{"compound": "sodium hydrogen selenide", "space_group": "C2/m", "method": "HSE06+D3(BJ)", "median energy of the optical transitions [eV]": 7.615}
{"compound": "MgSnSi2O7", "space_group": "C2", "method": "PBEsol", "median energy of the optical transitions [eV]": 10.84}
{"compound": "Ag2InGaO4", "space_group": "P-3m1", "method": "PBEsol", "median energy of the optical transitions [eV]": 4.942}
{"compound": "Ta2O5", "space_group": "C2/m", "system": "+3% shear strain between [001] and [010]", "method": "r²SCAN", "remark": "doubtful: it relaxed to a cell whose proportions differ from the given one's by over 8%", "median energy of the optical transitions [eV]": 7.913, "energy relative to the unstrained cell [meV/atom]": 1.091, "shear stress [GPa]": 0.663}
{"compound": "trigonal selenium", "method": "LDA", "median energy of the optical transitions [eV]": 3.321}
{"compound": "In2Ga2Al3As7", "space_group": "R3m", "system": "using the In2Ga2Al3P7 cell parameters", "method": "PBEsol", "median energy of the optical transitions [eV]": 4.261}
{"compound": "HfZrTiSnS8", "space_group": "P2/m", "method": "SOGGA11", "median energy of the optical transitions [eV]": 3.717}
{"compound": "HgPtF6", "space_group": "R-3", "method": "HSE06+BSE", "median energy of the optical transitions [eV]": 6.747}
{"compound": "BaGeAs2O8", "space_group": "C2/m", "system": "(001)-plane biaxial strain: -0.8%", "method": "r²SCAN", "median energy of the optical transitions [eV]": 10.85, "energy relative to the unstrained cell [meV/atom]": 1.361, "mean in-plane stress, positive in tension [GPa]": -1.606}
{"compound": "Fr2NiH4", "space_group": "I4/mmm", "system": "at 4.5 gigapascals", "method": "r²SCAN", "median energy of the optical transitions [eV]": 7.642}
{"compound": "TlI-type tin monosulfide", "method": "LDA", "median energy of the optical transitions [eV]": 2.406}
{"compound": "MgAu2F8", "space_group": "I422", "method": "PBEsol", "median energy of the optical transitions [eV]": 6.626, "hole mass (harmonic mean over directions) [m_e]": 2.004}
{"compound": "Ca3MgZn2N2As2", "space_group": "Pm", "system": "using the Ca3CdZn2N2As2 cell parameters", "method": "PBEsol", "median energy of the optical transitions [eV]": 3.530}
{"compound": "BaSrLaBiO6", "space_group": "Cm", "system": "using the BaSrLaTaO6 cell parameters", "method": "r²SCAN", "median energy of the optical transitions [eV]": 8.283}
{"compound": "InLuGe2O7", "space_group": "C2/m", "system": "on the lattice of InScGe2O7", "method": "HSE06", "median energy of the optical transitions [eV]": 11.81}
{"compound": "Mg2Ta2O7", "space_group": "C2/m", "system": "uniaxially strained by -1.5% along [100]", "method": "mBJ", "median energy of the optical transitions [eV]": 10.44}
{"compound": "perovskite yttrium scandate", "method": "r²SCAN", "median energy of the optical transitions [eV]": 8.865}
{"compound": "SrAsH", "space_group": "R3m", "system": "(0001)-plane biaxial strain: +0.75%", "method": "HSE06+BSE", "median energy of the optical transitions [eV]": 3.883}
{"compound": "PICl6", "space_group": "P-421m", "system": "at 4 gigapascals", "method": "TASK", "median energy of the optical transitions [eV]": 9.775}
{"compound": "NaBrF2", "space_group": "R-3m", "system": "(0001)-plane biaxial strain: -2.4%", "method": "PBEsol", "median energy of the optical transitions [eV]": 7.849, "energy relative to the unstrained cell [meV/atom]": 3.632, "mean in-plane stress, positive in tension [GPa]": -1.070}
{"compound": "SrP3", "space_group": "C2/m", "system": "at 3 GPa", "method": "mBJ", "median energy of the optical transitions [eV]": 4.429}
{"compound": "In2GaAlN4", "space_group": "Amm2", "system": "+1% [100] uniaxial strain, lateral dimensions fixed", "method": "PBEsol", "median energy of the optical transitions [eV]": 5.630, "energy relative to the unstrained cell [meV/atom]": 1.126, "uniaxial stress, positive in tension [GPa]": 2.877}
{"compound": "CsKTeF6", "space_group": "P312", "method": "r²SCAN", "median energy of the optical transitions [eV]": 9.260}
{"compound": "magnesium acetylide", "space_group": "P42/mnm", "system": "(001) plane strained biaxially by +1.6%, remaining dimensions unchanged", "method": "MGGAC", "median energy of the optical transitions [eV]": 7.670}
{"compound": "PtN2O2", "space_group": "R-3m", "system": "uniaxially strained by +2.4% along [1-100]", "method": "TASK", "median energy of the optical transitions [eV]": 5.404}
{"compound": "SnGe3Se3Te", "space_group": "Amm2", "method": "mBJ", "median energy of the optical transitions [eV]": 1.991}
{"compound": "ZnInAsSe", "space_group": "R3m", "system": "(0001)-plane biaxial strain: +3%", "method": "PBEsol", "median energy of the optical transitions [eV]": 3.074, "energy relative to the unstrained cell [meV/atom]": 15.30, "mean in-plane stress, positive in tension [GPa]": 3.135}
{"compound": "YInCO", "space_group": "P63mc", "method": "HSE06+BSE", "median energy of the optical transitions [eV]": 4.809}
{"compound": "Sr2HfTiO6", "space_group": "P4/mmm", "method": "PBEsol", "median energy of the optical transitions [eV]": 7.079}
{"compound": "As2SSe2", "space_group": "C2/m", "system": "at 2 gigapascals", "method": "rev-vdW-DF2", "median energy of the optical transitions [eV]": 2.269}
{"compound": "cesium hexafluoroscandate", "space_group": "Fm-3m", "system": "using the Rb3ScF6 cell parameters", "method": "PBEsol", "median energy of the optical transitions [eV]": 12.99}
{"compound": "LaBiAl2O6", "space_group": "P-3m1", "system": "using the LaYAl2O6 cell parameters", "method": "PBEsol", "median energy of the optical transitions [eV]": 7.905}